| Formula | Space group | System | Theory | Remark | Formation energy [eV] |
|---|---|---|---|---|---|
| MgLa2Zn3Al4 | P-4m2 | neutral Al vacancy (site 3 of 3), 30-atom cell, from the pure elements | r²SCAN+D3(BJ) | doubtful: it includes the strain energy of another functional's geometry | 1.14 |
| Ca6InO8 | Fm-3m | neutral In-on-Ca antisite, 30-atom cell, from the pure elements | SevenNet-l3i5 (machine-learned potential) | - | 1.18 |
| Sc6NiGa2 | P-62m | neutral Ni-on-Sc antisite (13-fold site), 27-atom cell, from the pure elements | DFT-PBEsol | - | 0.73 |
| trigonal Al2 Ca2 Se5 | P-3m1, No. 164 | neutral missing selenium atom (V_Se) (6-fold site), 36-atom cell, from the pure elements | GAM | doubtful: it includes the strain energy of another functional's geometry | 3.43 |
| trigonal Ni3 Pt2 Sn4 | P3m1, No. 156 | neutral tin antisite on the platinum site (Sn_Pt) (8-fold site), 36-atom cell, from the pure elements | DFT-HSE06 | doubtful: it includes the strain energy of another functional's geometry | 1.83 |
| monoclinic As3 Mo1 P1 Ta3 | Cm, No. 8 | neutral missing tantalum atom (V_Ta) (site 3 of 3), 24-atom cell, from the pure elements | r²SCAN+SOC | doubtful: it includes the strain energy of another functional's geometry | 2.38 |
| PdNi3Ga3Al | R3 | neutral Pd-on-Al antisite, 32-atom cell, from the pure elements | DFT-r2SCAN | - | 1.71 |
| triclinic Ag10 Ba1 Zn2 | P-1, No. 2 | neutral missing zinc atom (V_Zn), 26-atom cell, from the pure elements | DFT-HSE06 | doubtful: it includes the strain energy of another functional's geometry | 0.94 |